When Co3 Ni3 Pt2 (space group C2/m, #12) is calculated with EAM (force field), the V/N is 11.7 Å³ per atom.

We ran PET-MAD-S 1.6+D3(BJ) (machine-learned potential) on HfSSe (space group Cm) and found that its V/N is 23.9 Å³ per atom.

When As3 B1 Ga2 (space group P3m1, #156) is calculated with r²SCAN, the V/N is 19.7 Å³ per atom.

We ran PBE+D3(BJ) on Bi1 Sb3 Se2 Te4 (space group Cm, #8) and found that its V/N is 30.2 Å³ per atom.